Calculated properties

r2SCAN molecular dynamics run on clean (100)-oriented tungsten surface, one impact of a neutral 15 eV He atom, normal incidence, impact parameters 1.41 and 1.74 Å to two top-layer W atoms, slab at 0 K, depth measured from the topmost host atom, positive inward (remark: one trajectory, not a mean) finished: kinetic energy carried by the projectile 17.5 fs into the trajectory = 0.17 eV, kinetic energy carried by the projectile 18.6 fs into the trajectory = 2.06 eV, kinetic energy carried by the projectile 25.7 fs into the trajectory = 8.66 eV, kinetic energy carried by the projectile 31.4 fs into the trajectory = 12.52 eV, kinetic energy carried by the projectile 34 fs into the trajectory = 12.88 eV, kinetic energy carried by the projectile 39.2 fs into the trajectory = 13.03 eV